First-principles data

tetragonal HfZrAg (100) (P4/nmm), 4.6 Å film
functional: r2SCAN
surface energy γ: 1.8 J m-2

tetragonal ScFeAl<sub>2</sub> (110) (P4/mmm), 8.3 Å film
functional: PET-OMat-S (machine-learned potential)
surface energy γ: 1.5 J m-2

HfZrSn (P-62m), (10-10) surface, 13.3 Å film
functional: HSE06
remark: doubtful: it includes the strain energy of another functional's geometry
surface energy γ: 2.0 J m-2

monoclinic Ba<sub>3</sub>Ag<sub>2</sub>Zn<sub>4</sub> (110) (C2/m), 8.6 Å film
functional: BEEF-vdW
remark: doubtful: it includes the strain energy of another functional's geometry
surface energy γ: 0.6 J m-2

trigonal La<sub>2</sub>Pd<sub>6</sub>B (0001) (P-3m1), 21.2 Å film
functional: PBEsol
surface energy γ: 1.0 J m-2

monoclinic LaMoO<sub>4</sub> (010) (C2/c), 17.2 Å film
functional: PET-OMat-S (machine-learned potential)
surface energy γ: 0.6 J m-2

monoclinic Ag<sub>4</sub>Al<sub>3</sub> (110) (C2/m), 8.3 Å film
functional: PET-OMat-S (machine-learned potential)
surface energy γ: 0.9 J m-2

cubic LiZrRhPb (110) (F-43m), 9.2 Å film
functional: r2SCAN+SOC
surface energy γ: 1.4 J m-2

tetragonal Hf<sub>5</sub>Zn<sub>3</sub> (110) (P4/mmm), 6.8 Å film
functional: HSE06
remark: doubtful: it includes the strain energy of another functional's geometry
surface energy γ: 2.0 J m-2

hexagonal CrPdAs (10-10) (P-62m), 22.4 Å film
functional: r2SCAN
surface energy γ: 1.0 J m-2

Ni2CuAl5 (R3m), (11-20) surface, 6.9 Å film
functional: r2SCAN+rVV10
surface energy γ: 1.6 J m-2

cubic Zr<sub>2</sub>Ir<sub>6</sub>B (111) (Fm-3m), 18.6 Å film
functional: PBEsol
surface energy γ: 2.7 J m-2

hexagonal SrCuGe (11-20) (P-6m2), 8.3 Å film
functional: r2SCAN
surface energy γ: 1.0 J m-2

orthorhombic CrCo<sub>2</sub> (001) (Cmcm), 3.9 Å film
functional: PBEsol
remark: doubtful
surface energy γ: 3.0 J m-2

rhombohedral Ta<sub>3</sub>Nb<sub>4</sub>Co<sub>6</sub> (10-11) (R-3m), 12.6 Å film
functional: PET-OMat-S (machine-learned potential)
surface energy γ: 2.6 J m-2

hexagonal Y<sub>2</sub>RuFe<sub>3</sub> (10-10) (P6<sub>3</sub>/mmc), 4.4 Å film
functional: PBEsol
surface energy γ: 1.6 J m-2